Computed values

Formula  Space group  Theory  Volume [Å3/atom]
Ge4LuTa  #38  SCAN+rVV10  17.4
Ag2Ga2S3Te  #5  r2SCAN  23.5
AgBa2Cd2CuS5  #8  HSE06  24.1
CuHfNiRh  #47  r2SCAN  13.8